Calculated properties

We ran r²SCAN on Au2SrBaP2 [#164] and found that its lowest zone-center optical phonon frequency (negative if imaginary) is 55.43 cm-1.

In the lab, W2C (orthorhombic, Pbcn) shows a band gap of 0 eV (metallic, no gap). When W2C [#58] is calculated with mBEEF, the calculated Eg is 0.0 eV.